Compound, Space group, Method, Remark, Result
Li7Mg2F11, P1, DFT (r2SCAN), -, volume 9.2 Å3/atom
epsilon-FeO(OH), Pmn21, r²SCAN+rVV10, -, theoretical smallest direct gap 1.23 eV
Ba2SrSb2, Pnma, r²SCAN+rVV10, the crystal is unstable, energy cost of separating out antimony as the elemental solid 2.08 eV per Sb atom
Fe3CoSi4, R3, DFT (r2SCAN), -, bulk modulus 224 GPa